Simulation summary

r²SCAN run on trigonal AlB3P2As2 in P3m1, trigonal, -1% biaxial strain in the (0001) plane finished: out-of-plane strain normal to (0001) = 0.291 %
r²SCAN run on 4H-SiC in P63mc, -1.2% biaxial strain in the (0001) plane finished: out-of-plane strain normal to (0001) = 0.211 %